Randomly placed Mg atoms on Al sites in RhAl (space group Pm-3m) (25.0 per 100 lattice sites, or 50% of the Al sites) was studied in DFT (PBEsol), where its typical dNN(Al–Al) equals 3.02 Å, its typical separation of Al from its nearest Mg neighbour equals 3.01 Å, its typical separation of Al from its nearest Rh neighbour equals 2.55 Å, its typical dNN(Mg–Mg) equals 2.99 Å, its typical separation of Mg from its nearest Rh neighbour equals 2.61 Å and its typical dNN(Rh–Rh) equals 2.93 Å.